## intermediate local minimum on the PES of the gas-phase insertion HfF₄ + SiHCl → Hf(SiHClF)F₃, singlet, with both the reactant and the product bonds
ωB97X-D3(BJ) results
hafnium–fluorine distance for the bond that the reaction cleaves: 2.23 Å
MBO of the Hf–F bond that breaks in the reaction: 0.31
Hf–Si separation for the bond created by the reaction: 2.91 Å
MBO(Hf–Si) for the bond formed during the reaction: 0.19
Si–F separation for the bond created by the reaction: 1.76 Å
MBO(Si–F) for the bond formed during the reaction: 0.73